DFT results

[r2SCAN] glassy InGaZnO4, Zn atom (bonded to 4 O; 3.74 Å from the defect) at an O vacancy holding one H (charge -1; as H on metal; the missing O was bonded to 1 Ga and 2 Zn; nearest metals Zn at 1.9 Å, Ga at 2.0 Å, Zn at 2.1 Å, Ga at 2.6 Å and Zn at 2.9 Å) (remark: such values missed their lab check; a learned potential made the glass; metals trap two of the electrons, and in HSE06 such forms are almost never as stable as charge +1; includes a lasting rearrangement of the glass): quadrupole coupling C_Q of ⁶⁷Zn = 23.0 MHz, field-gradient asymmetry η = 0.48